MgZnO2 (Pmc21) with Nb on 12.5% of the Zn sites (2.6×10²¹ cm⁻³), ordered alloy, periodic array of neutral dopants, at the undoped r2SCAN lattice, site symmetry m, no spin-orbit coupling by TASK on r2SCAN geometries (remark: not checked against measurements; the host is distorted throughout the cell; another form is close in energy, and other methods may prefer it) -> doping-induced valence band edge shift (aligned at the host cores) -0.207 eV, spectral weight retained by the valence band edge 63 %, Nb-projected weight of the valence-band edge 0.3 %, minority-spin VBM minus majority-spin VBM 0.003 eV
AlAs (F-43m) at a substitutional O doping level of 3.4×10²⁰ cm⁻³ (As-site dopant fraction x = 1.56%), neutral dopants in a periodic supercell, lattice constants fixed at the undoped r2SCAN values, 3m site symmetry, without SOC by r2SCAN (remark: not checked against measurements) -> electron–dopant coupling strength (RMS matrix element × cell volume, Δk = 1.11 Å⁻¹, 0.00 eV from the CB edge) 95 eV Å³